Calculations on 6H-SiC (P63mc) (started as P63mc (form 1)) with GFN1-xTB (tight binding) yield a relative total energy (P3m1 phase taken as zero) of -3.73 meV per atom.